Q: What does r²SCAN give for orthorhombic NaTaO3 [Pnma]?
A: The calculated density is 7.15 g/cm³ and the cohesive energy (E$_{coh}$) is 6.41 eV atom⁻¹.
As measured, it has a density of 7.119 g/cm³ (perovskite type, X-ray cell volume).

Task: estimate the r2SCANh result for Cs$_{4}$NaLu$_{3}$Ta$_{2}$O$_{12}$ [P2$_{1}$2$_{1}$2].
Answer: volume 18 Å³ per atom

Q: What does r2SCAN+rVV10 give for NaBiTeSe [R3m] (temperature: 300)?
A: The lattice thermal conductivity κ$_{L}$ in the c direction at 300 K from the phonon BTE with the r2SCAN functional is 0.82 W/m·K.

Task: estimate the r²SCAN result for Tb$_{5}$YN$_{4}$ [P$\bar{3}$m1].
Answer: calculated density 8.37 g/cm³ and density of states at the Fermi level 0.242 per eV per atom